{"formula": "α-cristobalite SiO2(101) with 4.9 single Si-OH groups per nm²", "case": "reaction O-SiH2(NHtBu)* + H → O-SiH2* + tBuNH2 (ligand's removal by a hydrogen atom; following O-H* + SiH2(NHtBu)2 → O-SiH2(NHtBu)* + tBuNH2; the grafted Si is bonded to one O of the surface), 1.63 nm² cell", "xc": "r2SCAN+rVV10", "zero-point vibrational contribution to ΔE_ads in the pre-reaction state [eV]": 0.03, "ZPE contribution to the overall reaction energy, with reactants and products both at infinite separation [eV]": 0.17}
{"formula": "non-crystalline InGaZnO4 with 6.9 surface OH per nm²", "case": "reaction O-ZrCl3* + H2O → O-ZrCl2(OH)* + HCl (co-reactant's ligand exchange; following O-H* + ZrCl4 → O-ZrCl3* + HCl; the grafted Zr is bonded to one O and one OH of the surface), 1.16 nm² cell", "xc": "r2SCAN+rVV10", "remark": "one patch of a glass that a learned potential made; the reference surface relaxed to a lower form", "zero-point vibrational contribution to ΔE_ads in the pre-reaction state [eV]": 0.09}
{"formula": "AlN(10-10) with every surface Al capped by one NH2 and every surface N by one H", "case": "reaction N-AlMe(OiPr)* + N → N-AlMe(OCMe2)* + NH (hydrogen abstraction by a radical; following N-H* + AlMe2(OiPr) → N-AlMe(OiPr)* + CH4; the grafted Al is bonded to one N and one NH2 of the surface), 0.93 nm² cell", "xc": "r2SCAN+rVV10", "remark": "no other adsorption site was searched", "ΔZPE_ads (pre-reaction state) [eV]": 0.01}
{"formula": "bare Ru(0001) facet", "case": "reaction TiCl4 → TiCl3* + Cl* (dissociative adsorption), 1.01 nm² cell", "xc": "r2SCAN+rVV10", "zero-point vibrational contribution to ΔE_ads in the pre-reaction state [eV]": 0.01}
{"formula": "amorphous Si3N4 with NH2 and NH surface densities of 4.3 and 4.3 nm⁻²", "case": "etch step (*N)2(*NH)Si(NH2) + H2O(g) → (*N)2Si(NH2)(OH) + *NH2 (H2O breaking the Si-N back bond (to *NH)), at the Si that starts bonded to N at 1.71, N at 1.71, N at 1.81 and N at 1.85 Å, whose 1.71 Å bond breaks, 1.16 nm² cell", "xc": "r2SCAN+rVV10", "remark": "one patch of a glass that a learned potential made; one site of one small amorphous model; the surface is metastable, as it has a lower form", "vibrational zero-point correction to ΔE_ads of the unreacted molecule [eV]": 0.12}
{"formula": "otherwise clean GaN(11-20)", "case": "reaction H2O(g) + CH3* → OH* + CH4(g) (exchange with a surface group; the molecule's H atom bonds to the surface group's C atom, and the rest of the molecule stays on the surface) at a surface Ga atom, a neighbouring N bears H, 1.14 nm² cell", "xc": "r2SCAN+rVV10", "ΔZPE_ads (pre-reaction state) [eV]": 0.12, "ΔE_ZPE of reaction, separated products minus separated reactants [eV]": 0.03}
{"formula": "amorphous HfO2 with 6.7 OH per nm²", "case": "reaction O-H* + SiMe3(NMe2) → O-SiMe3* + HNMe2 (first ligand exchange), 1.19 nm² cell", "xc": "r2SCAN+rVV10", "remark": "one patch of a glass that a learned potential made", "zero-point vibrational contribution to ΔE_ads in the pre-reaction state [eV]": 0.01, "ZPE contribution to the overall reaction energy, with reactants and products both at infinite separation [eV]": 0.06}
{"formula": "Si(111) surface with each topmost Si atom bonded to one H atom", "case": "etch step (*Si)GeH3 + H(g) → *Si• + GeH4(g) (H• breaking the last Ge-Si back bond, from the Ge side), 1.15 nm² cell", "xc": "r2SCAN+rVV10", "vibrational zero-point correction to ΔE_ads of the unreacted molecule [eV]": 0.02, "zero-point vibrational energy (ZPVE) correction to the reaction energy, with reactants and products at infinite separation [eV]": 0.17}
{"formula": "MgF2(110)", "case": "ligand transfer F* + Hhfac → hfac* + HF, which hands hfac to a top Mg atom (originally bonded to 5 F), 1.58 nm² cell", "xc": "r2SCAN+rVV10", "change in zero-point energy on adsorption, before reaction [eV]": -0.03}
{"formula": "hydroxylated monoclinic ZrO2(001), with 7.5 bridging OH per nm²", "case": "reaction O-H* + Hf(NEtMe)4 → O-Hf(NEtMe)3* + HNEtMe (first ligand exchange), 1.07 nm² cell", "xc": "r2SCAN+rVV10", "ΔZPE_ads (pre-reaction state) [eV]": 0.01, "ΔE_ZPE of reaction, separated products minus separated reactants [eV]": 0.03}
{"formula": "otherwise H-terminated 4H-SiC(000-1) with bilayer steps", "case": "reaction Al(CH3)3(g) → Al(CH3)2* + CH3* (dissociative adsorption; Al(CH3)2 goes to the C atom and CH3 to the Si atom) at an atom of a step's edge and a top atom bonded to it (bare Si and bare C), 2.62 nm² cell", "xc": "r2SCAN+rVV10", "zero-point vibrational contribution to ΔE_ads in the pre-reaction state [eV]": 0.02, "zero-point vibrational energy (ZPVE) correction to the reaction energy of the product relative to the separated reactants [eV]": 0.07}
{"formula": "OH-terminated α-Al2O3(0001) with a bridging-OH coverage of 15.3 per nm²", "case": "reaction O-MoF5* + H2O → O-MoF4(OH)* + HF (co-reactant's ligand exchange; following O-H* + MoF6 → O-MoF5* + HF; the grafted Mo is bonded to one O of the surface), 1.37 nm² cell", "xc": "r2SCAN+rVV10", "zero-point vibrational contribution to ΔE_ads in the pre-reaction state [eV]": 0.09}
{"formula": "fluorinated wurtzite ZnO(10-10), with 11.9 F per nm²", "case": "ligand transfer F* + TiCl4 → Cl* + TiFCl3, which hands Cl to a top Zn atom (originally bonded to 4 F and 1 O), 1.34 nm² cell", "xc": "r2SCAN+rVV10", "remark": "a ligand has nearly transferred in the adsorbed state; the surface is metastable, as it has a lower form", "change in zero-point energy on adsorption, before reaction [eV]": 0.06}
{"formula": "clean AlAs(110)", "case": "reaction Mg(C5H5)2(g) → MgC5H5* + C5H5* (dissociative adsorption; MgC5H5 goes to the As atom and C5H5 to the Al atom) at two bonded surface atoms (bare Al and bare As), 1.36 nm² cell", "xc": "r2SCAN+rVV10", "zero-point vibrational contribution to ΔE_ads in the pre-reaction state [eV]": 0.00}
{"formula": "Si0.5Ge0.5(100)-(2×1), with one Cl on each dimer atom", "case": "etch step (*Ge)(*Si)(*SiCl)GeCl + HCl(g) → (*Ge)(*SiCl)GeCl2 + *SiH (HCl breaking the Ge-Si back bond), at the Ge that starts bonded to Cl at 2.16, Si at 2.41, Si at 2.47 and Ge at 2.44 Å, whose 2.41 Å bond breaks, 1.22 nm² cell", "xc": "r2SCAN+rVV10", "remark": "one random arrangement of the alloy", "vibrational zero-point correction to ΔE_ads of the unreacted molecule [eV]": 0.02}
{"formula": "fluorinated β-Ga2O3(010), with 11.6 F per nm²", "case": "ligand transfer F* + HCOOH → HCOO* + HF, which hands HCOO to a top Ga atom (originally bonded to 3 F and 2 O), 1.37 nm² cell", "xc": "r2SCAN+rVV10", "remark": "the surface is metastable, as it has a lower form", "change in zero-point energy on adsorption, before reaction [eV]": 0.08}